Calculated properties

[r2SCAN] Ti7SiN8 in Fm-3m (remark: without LO-TO splitting): highest optical phonon frequency at Γ = 656 cm⁻¹
[r2SCAN] LiGaSe2 in Pna21: Li rms displacement from equilibrium along a, ⟨u_a²⟩^(1/2), at 298 K = 0.154 angstrom, b-axis RMS displacement of Li at 298 K = 0.149 angstrom, rms thermal displacement of Li atoms parallel to c at 298 K = 0.155 angstrom, Ga rms displacement from equilibrium along a, ⟨u_a²⟩^(1/2), at 298 K = 0.107 angstrom, b-axis RMS displacement of Ga at 298 K = 0.110 angstrom, rms thermal displacement of Ga atoms parallel to c at 298 K = 0.109 angstrom